ZnSmPO (R$\bar{3}$m) was studied in the study of doping limits (r²SCAN, against HSE06's band edges), where its n-type doping limit below the conduction-band bottom equals 0.51 eV, its p-type doping limit above the valence-band top equals -0.66 eV and its lower doping limit equals -0.66 eV.

Within the study of doping limits (r²SCAN+rVV10, against HSE06's band edges), InSiAs (Imm2) is found to have a n-type doping limit below the conduction-band bottom of 0.06 eV.

Sm3SiS6Cl (P21) was studied in the study of doping limits (r²SCAN, against HSE06's band edges), where its n-type doping limit below the conduction-band bottom equals 1.05 eV and its p-type doping limit above the valence-band top equals 0.96 eV.

Ga$_5$CuSe$_8$ (P$\bar{4}$2m) was studied in the study of doping limits (r²SCAN, against HSE06's band edges), where its n-type doping limit below the conduction-band bottom equals 0.38 eV, its p-type doping limit above the valence-band top equals 0.25 eV and its lower doping limit equals 0.25 eV.

Ga$_2$In$_6$PtO$_8$ (Fm$\bar{3}$m) was studied in the study of doping limits (r²SCAN, against HSE06's band edges), where its n-type doping limit below the conduction-band bottom equals -0.40 eV, its p-type doping limit above the valence-band top equals 0.04 eV and its lower doping limit equals -0.40 eV.

Within the study of doping limits (r²SCAN, against HSE06's band edges), GaSm$_3$S$_6$ (Cmc2$_1$) is found to have a n-type doping limit below the conduction-band bottom of 0.142 eV and a p-type doping limit above the valence-band top of 0.34 eV.

CuZn2InSe4 (I-42m) was studied in the study of doping limits (r²SCAN+rVV10, against HSE06's band edges), where its n-type doping limit below the conduction-band bottom equals 0.28 eV and its p-type doping limit above the valence-band top equals 0.26 eV.

Zn$_4$TeSe$_2$S (I$\bar{4}$2m) was studied in the study of doping limits (r²SCAN, against HSE06's band edges), where its n-type doping limit below the conduction-band bottom equals -0.008 eV and its p-type doping limit above the valence-band top equals -0.33 eV.